Computed values

FeCl2(10-14) facet, top Fe atom (originally bonded to 5 Cl) carrying 2 hfac (the surface has 2 Cl fewer), 1.50 nm² surface cell by r2SCAN+rVV10 => Bader charge on Fe 1.49 e, total Bader charge of the ligands -1.63 e, displacement of the Fe atom toward the vacuum 0.39 Å, minimum bond length of the Fe atom to the surface 2.37 Å, N_b(Fe–surface), remaining 3
cubic CeO2, iron at an interstitial site by r2SCAN meta-GGA => Bader charge on Fe for defect charge state q = +5 1.83 e, Bader charge on Fe for defect charge state q = +3 1.46 e, Bader charge on Fe for defect charge state q = +2 1.37 e, Bader charge on Fe for defect charge state q = +1 1.11 e